Calculated properties

* tetragonal Cu1 Mn1 Se4 Zn2 in I-42m: r2SCAN + SOC orbital contribution to the Mn magnetic moment with spins oriented along the c axis 0.019 μB, orbital contribution to the Se magnetic moment with spins oriented along the c axis 0.009 μB, μ_orb of Mn (spins ∥ a) 0.019 μB, μ_orb of Se (spins ∥ a) 0.009 μB
* tetragonal Ag2 Al1 Mn1 Te4 in I-4: r2SCAN + SOC orbital contribution to the Mn magnetic moment with spins oriented along the c axis 0.037 μB, orbital contribution to the Te magnetic moment with spins oriented along the c axis 0.029 μB, μ_orb of Mn (spins ∥ a) 0.047 μB, μ_orb of Te (spins ∥ a) 0.031 μB
* cubic Co4 Ga4 Y3 in I-43m: r2SCAN + SOC μ_orb of Y (spins ∥ [101]) 0.006 μB, μ_orb of Y (spins ∥ [1 0 −1]) -0.004 μB
* tetragonal Fe1 Pd1 Rh1 in I4mm: r2SCAN + SOC orbital contribution to the Fe magnetic moment with spins oriented along the c axis 0.069 μB, orbital contribution to the Rh magnetic moment with spins oriented along the c axis 0.055 μB, orbital contribution to the Pd magnetic moment with spins oriented along the c axis 0.040 μB, μ_orb of Fe (spins ∥ a) 0.056 μB, μ_orb of Rh (spins ∥ a) 0.057 μB, μ_orb of Pd (spins ∥ a) 0.031 μB
* tetragonal Co1 Fe1 Ge4 in I4/mcm: r2SCAN + SOC μ_orb of Fe (spins ∥ a) 0.055 μB
* orthorhombic Ni2 Rh1 in Cmcm: r2SCAN + SOC μ_orb of Rh (spins ∥ a) 0.068 μB, orbital magnetic moment of rhodium with spins along the b axis 0.066 μB
* orthorhombic Ir1 Mn2 in Pnma: r2SCAN + SOC orbital magnetic moment of iridium with spins along the b axis -0.035 μB, μ_orb of Ir (spins ∥ a) -0.012 μB
* triclinic Cr1 Mg1 O6 Y2 in P-1: r2SCAN + SOC orbital moment μL of Cr for spins parallel to [1 0.99 0.62] -0.038 μB, orbital moment μL of Cr for spins parallel to [1 −0.35 −0.30] -0.037 μB
* Ca2Mn2Ni15 in R-3m: r2SCAN + SOC orbital contribution to the Mn magnetic moment with spins oriented along the c axis 0.015 μB, μ_orb of Mn (spins ∥ a) 0.015 μB
* orthorhombic P1 Rh1 V1 in Pnma: r2SCAN + SOC orbital magnetic moment of vanadium with spins along the b axis 0.003 μB, orbital contribution to the V magnetic moment with spins oriented along the c axis 0.004 μB
* tetragonal Ga1 Ir1 Mn1 Pt1 in I-4m2: r2SCAN + SOC μ_orb of Mn (spins ∥ a) 0.045 μB
* monoclinic F6 K3 V1 in C2/m: r2SCAN + SOC orbital magnetic moment of vanadium with spins along the b axis -0.036 μB, μ_orb of V (spins ∥ [403]) -0.038 μB
* monoclinic Co3 Fe2 Ni4 in C2/m: r2SCAN + SOC orbital moment μL of Fe for spins parallel to [1 0 0.57] 0.052 μB, orbital magnetic moment of iron with spins along the b axis 0.052 μB
* orthorhombic Ca3 Mn1 O4 in Pmmm: r2SCAN + SOC orbital contribution to the Mn magnetic moment with spins oriented along the c axis 0.003 μB, orbital magnetic moment of manganese with spins along the b axis 0.002 μB
* tetragonal Cr4 Fe8 Y1 in I4/mmm: r2SCAN + SOC orbital contribution to the Y magnetic moment with spins oriented along the c axis -0.005 μB
* orthorhombic Fe1 Mg1 Sn2 in Cmcm: r2SCAN + SOC μ_orb of Fe (spins ∥ a) 0.089 μB, μ_orb of Sn (spins ∥ a) 0.002 μB, orbital magnetic moment of iron with spins along the b axis 0.075 μB, orbital magnetic moment of tin with spins along the b axis 0.004 μB
* rhombohedral Fe3 Ge1 Nb2 in R-3m: r2SCAN + SOC orbital contribution to the Nb magnetic moment with spins oriented along the c axis 0.009 μB, μ_orb of Fe (spins ∥ a) 0.055 μB
* Ti2TaCo3 in Imma: r2SCAN + SOC μ_orb of Ta (spins ∥ a) -0.066 μB, orbital contribution to the Ta magnetic moment with spins oriented along the c axis -0.066 μB
* eldfellite (NaFe(SO4)2): r2SCAN + SOC orbital moment μL of Fe for spins parallel to [0.65 −0.20 1] 0.016 μB, orbital moment μL of Fe for spins parallel to [1 −0.88 −0.92] 0.015 μB
* orthorhombic Br1 Cr1 S1 in Pmmn: r2SCAN + SOC orbital magnetic moment of chromium with spins along the b axis -0.002 μB
* rhombohedral Co8 Mo1 Zr3 in R3m: r2SCAN + SOC orbital contribution to the Mo magnetic moment with spins oriented along the c axis -0.017 μB, μ_orb of Mo (spins ∥ a) -0.016 μB
* tetragonal Fe1 Ga2 Ir2 Mn1 Ti2 in P-4m2: r2SCAN + SOC orbital contribution to the Mn magnetic moment with spins oriented along the c axis 0.049 μB, orbital contribution to the Fe magnetic moment with spins oriented along the c axis 0.049 μB, μ_orb of Ti (spins ∥ a) 0.010 μB, μ_orb of Mn (spins ∥ a) 0.033 μB, μ_orb of Fe (spins ∥ a) 0.061 μB
* hexagonal Ni4 Rh1 Ti1 in P6/mmm: r2SCAN + SOC orbital contribution to the Rh magnetic moment with spins oriented along the c axis -0.001 μB, μ_orb of Rh (spins ∥ a) 0.009 μB
* orthorhombic As2 Cr1 Cs2 Na1 in Ibam: r2SCAN + SOC orbital magnetic moment of arsenic with spins along the b axis 0.006 μB, μ_orb of As (spins ∥ a) 0.006 μB
* orthorhombic Co2 La1 Mn1 in Pmmn: r2SCAN + SOC μ_orb of La (spins ∥ a) -0.027 μB, μ_orb of Mn (spins ∥ a) 0.000 μB, orbital contribution to the La magnetic moment with spins oriented along the c axis -0.012 μB, orbital contribution to the Mn magnetic moment with spins oriented along the c axis 0.026 μB
* orthorhombic Ni3 Se2 Te2 V1 in Cmm2: r2SCAN + SOC orbital contribution to the Te magnetic moment with spins oriented along the c axis 0.003 μB, μ_orb of V (spins ∥ a) -0.029 μB, μ_orb of Te (spins ∥ a) 0.003 μB
* tetragonal Al3 Co2 Fe1 in P4/mmm: r2SCAN + SOC orbital contribution to the Fe magnetic moment with spins oriented along the c axis 0.042 μB, orbital contribution to the Co magnetic moment with spins oriented along the c axis 0.024 μB, μ_orb of Fe (spins ∥ a) 0.046 μB, μ_orb of Co (spins ∥ a) 0.029 μB
* orthorhombic Mn1 Rh1 V6 in Amm2: r2SCAN + SOC orbital magnetic moment of manganese with spins along the b axis 0.009 μB, μ_orb of Mn (spins ∥ a) 0.008 μB
* CaTcCl6 in C2/m: r2SCAN + SOC orbital moment μL of Tc for spins parallel to [1 0 0.71] -0.019 μB, orbital magnetic moment of technetium with spins along the b axis -0.019 μB
* tetragonal Fe1 Pd1 Pt2 in P4/mmm: r2SCAN + SOC orbital contribution to the Fe magnetic moment with spins oriented along the c axis 0.059 μB, orbital contribution to the Pd magnetic moment with spins oriented along the c axis 0.018 μB, orbital contribution to the Pt magnetic moment with spins oriented along the c axis 0.059 μB, μ_orb of Fe (spins ∥ a) 0.061 μB, μ_orb of Pd (spins ∥ a) 0.002 μB, μ_orb of Pt (spins ∥ a) 0.086 μB
* rhombohedral Co1 Ir1 Ni1 Rh1 in R3m: r2SCAN + SOC μ_orb of Rh (spins ∥ a) 0.035 μB, μ_orb of Ir (spins ∥ a) 0.040 μB
* cubic Co1 Fe1 Hf1 Sn1 in F-43m: r2SCAN + SOC μ_orb of Fe (spins ∥ a) 0.045 μB